crystal, space group, case, functional, result
K2ReH9 (potassium nonahydridorhenate), P-62m, with r2SCAN cell and atomic positions, LC-ωPBE, theoretical energy band gap 11.79 eV
BeSO4 (beryllium sulfate), I-4, -, RPBE, theoretical minimum direct energy gap 6.94 eV